DFT results

1. monoclinic HfO2 [P21/c], Ru_Hf, spin state with total moment 2 μB for defect charge 0 and 1 μB for defect charge -1: DD-r2SCAN (remark: such barriers missed their lab check, and real ones can be far lower) Marcus capture barrier (electron capture at charge 0) 1.81 eV